Calculated properties

gaseous GeHEt3, name: triethylgermane; binary-encounter-Bethe (BEB) theory on G0W0 levels//ωB97X-D3(BJ) (remark: not checked against measurements); ionization rate constant K$_{iz}$ for Maxwellian electrons at T$_e$ = 2 eV 5e-16 m³/s; ionization rate constant K$_{iz}$ for Maxwellian electrons at T$_e$ = 3 eV 4.4e-15 m³/s; ionization rate constant K$_{iz}$ for Maxwellian electrons at T$_e$ = 5 eV 3e-14 m³/s; ionization rate constant K$_{iz}$ for Maxwellian electrons at T$_e$ = 10 eV 1.6e-13 m³/s